{"compound": "W at the Σ11 [1-10] symmetric tilt grain boundary with (113) boundary plane in fcc Cu", "system": "replacing Cu, 1.18 solute atoms per nm²", "method": "r²SCAN", "nearest-neighbor W-Cu distance (shortest) [Å]": 2.56, "Bader charge of the W solute [e]": 0.59, "dilation normal to the GB plane relative to the clean GB [Å]": 0.06}